thermal ALD of Ni2Si on Ni-terminated δ-Ni2Si(100) (axes b < a < c) from Ni(tmeda)Cl2, then Si2Cl6, then H2, doses: 10 Pa for 2 s then 100 Pa for 10 s then 100 Pa for 10 s, with 5 s purges, tmeda: tetramethylethylenediamine / a mean-field microkinetic model on rev-vdW-DF2 (worse than guessing on published processes) (remark: this model missed its lab check; growth from the precursor alone may be false; the model has no sink for the precursor's carbon, so any that stays limits growth; rests on which adsorbates are assumed to crowd each other; the precursor may go on decomposing, so the real window may end far lower; a dose's limit may be the assumed depth at some temperatures) / T_low of the atomic layer deposition window, scanned from 50 to 400 °C: 75 °C